Ba2 O7 Se2 (Pm) | r2SCANh | formation energy: -1.95 eV per atom
H8 La2 Sr1 (I4/mmm) | DFT-HSE06 | magnetic moment: 0.00 μB per atom
Mg2Mn3Si5P10 (P1) | DFT-r2SCAN | density: 2.74 g/cm³ | energy above competing phases: 32 meV/atom | cohesive energy: 3.93 eV/atom
As1 Cs1 Mn2 Po1 (Cmcm) | r2SCAN+rVV10 | magnetic moment: 0.00 μB per atom
B3 Ni2 Y1 (I4/mmm) | DFT-r2SCAN | bulk modulus: 176 GPa
Ag3 S2 Tl1 (P-3m1) | HSEsol | magnetic moment: 0.00 μB per atom
Ba1 Cu2 Sn2 (C2/m) | DFT-r2SCAN | volume: 24.5 Å³ per atom
Cs1 K1 O14 Pa2 Si4 (Amm2) | DFT-r2SCAN | calculated least direct gap: 3.71 eV
N2 O4 S6 (P1) | PBE+D3 | formation energy: -0.24 eV per atom
Cs2 P2 Pt1 (Cmcm) | an optimally tuned hybrid (PBE-based) | tuned share of exact exchange at short range: 19.1 % | spread of the Wannier function that it's tuned on: 2.01 Å²
Be2 F8 Hg1 Tl2 (P-3), treated as non-magnetic | r2SCAN+rVV10 | calculated least direct gap: 4.30 eV
Li1 Mn1 O6 P1 (C2/m) | r2SCAN+U | formation energy: -1.92 eV per atom
Cr2 O6 Ru1 (Cmmm) | DFT-PBE | density: 5.56 g/cm³ | energy above competing phases: 20 meV/atom | cohesive energy: 5.34 eV/atom | states at Fermi level: 0.40 per eV per atom
B1 Cs1 F6 Rb2 (Cm) | DFT-r2SCAN | magnetic moment: 0.00 μB per atom
Er(OH)3 (erbium hydroxide) (P63/m) | DFT-r2SCAN | formation energy: -2.12 eV per atom; vs experiment: formation enthalpy = -1425 kJ/mol, or -2.11 eV/atom (D0_19 type, 298 K)
Ca2 Li4 Mg1 N6 Si2 (C2/m) | evGW0 from r2SCAN | least direct gap by evGW0: 5.71 eV